Formula, Case, Method, Remark, Result
InGaZnO4 (amorphous), "Ga atom (bonded to 4 O; 3.91 Å from the defect) at an O vacancy (charge +2; the missing O was bonded to 2 In and 2 Zn; nearest metals Zn at 2.2 Å, In at 2.3 Å, In at 2.4 Å, Zn at 2.5 Å and Zn at 3.4 Å)", LAK on r2SCAN geometries, such values missed their lab check; a learned potential made the glass, ⁷¹Ga quadrupolar coupling constant C_Q 19.4 MHz
"amorphous SiO2 with a methylated surface, used as a model of SiOCH, having 2.8 Si-CH3 and 1.4 OH per square nanometer", "reaction O-H* + hexyne → O-(hexyne·H)* (hexyne = 3-hexyne), 1.45 nm² cell", ωB97M-V//r2SCAN+rVV10, r2SCAN+rVV10 missed its lab check on barriers; one patch of a glass that a learned potential made; the slab may have a lower form, activation energy from the adsorbed state 2.19 eV; apparent activation energy relative to the separated reactants 1.40 eV
the reaction Ru(cymene)(chd)* → Ru(cymene)* + chd* on Ru(10-15), "chd: 1,3-cyclohexadiene, cymene: p-cymene", r2SCAN+rVV10//rev-vdW-DF2, the same calculation in rev-vdW-DF2 missed its lab check, "Ea from the adsorbed reactant 0.54 eV; apparent activation barrier, referenced to the gas-phase reactant -5.86 eV"
HCOOH* dissociation to HCOO* + H* at the (110) surface of molybdenum, -, harmonic transition-state theory on optB88-vdW//rev-vdW-DF2, the same calculation in rev-vdW-DF2 missed its lab check on barriers, "log10(kf/s⁻¹) at 200 °C 7.6; log10(kf/s⁻¹) at 300 °C 8.6; log10(kf/s⁻¹) at 400 °C 9.3; lg(k_rev/s⁻¹) at 300 °C, site-normalised, unit coverages -2.0; log10 of the reactive uptake coefficient per gas-surface collision at T = 300 °C 0.0"
"clean, unfunctionalized surface of amorphous HfO2", "reaction MoCl5 → MoCl4* + Cl* at a full inhibitor layer of aniline (bound by aniline → C6H6N* + H*; 1.7 per nm²), less one molecule per cell,, 1.19 nm² cell", optB88-vdW//r2SCAN+rVV10, not checked against measurements; its electronic state is in doubt; one patch of a glass that a learned potential made; the reference layer relaxed to a lower form, apparent activation energy relative to the separated reactants -2.31 eV; activation energy from the adsorbed state 0.52 eV
Si, "C interstitial defect, charge -1, Cs symmetry, local vibrational mode: the highest of 2", r2SCAN meta-GGA, -, "harmonic vibrational wavenumber 994 cm⁻¹; harmonic vibrational frequency (64-site supercell, single k-point) 1012 cm⁻¹; harmonic LVM frequency (defect carbon as ¹³C instead of ¹²C) 962 cm⁻¹"
reaction of aqueous GeF(OH)3(H2O) with HF to form GeF2(OH)2(H2O)2, -, ωB97M-V/C-PCM//B3LYP-D4 with no outer waters, "not checked against measurements, and ωB97M-V/SMD's mean absolute error on binding constants is 8.1 log units", log K value for the reaction at 25 °C 0.0